formula  system  functional  remark  result
structurally distorted (100)-oriented cubic TaN with a bare surface  surface Ta atom (bonded to 5 N, and to Cl of the adsorbate; 0.5 Å below the adsorbate-free surface's top heavy atom; one of 3 alike) beside reacted PCl3 (split into P (on N and Ta) and 3 × Cl (on Ta)), surface coverage 0.65 nm⁻²  RPBE ΔSCF on r²SCAN+rVV10 geometries  its lab check passed, but had no case like this; the thin slab distorts; the surface is metastable, as it has a lower form; the slab is probably too thin, so it may be 0.4 eV off; its calibration, in a metal, may not carry over; other products may be lower  Ta 4f7/2 binding energy (referenced to the Fermi level, calibrated to one measured line) 23.97 eV
Ta(110) (clean surface)  surface Ta atom (bonded to H and 10 Ta; level with the adsorbate-free surface's top heavy atom; one of 2 alike) beside reacted SiHCl3 (split into ClSi (on Ta), H (on Ta) and 2 × Cl (on Ta)), surface coverage 0.81 nm⁻²  RPBE ΔSCF on r²SCAN+rVV10 geometries  its lab check passed, but had no case like this; other products may be lower  Ta 4f7/2 binding energy (referenced to the Fermi level, calibrated to one measured line) 21.86 eV; Ta 4f7/2 chemical shift referenced to the substrate's own Ta 4f7/2 line 0.30 eV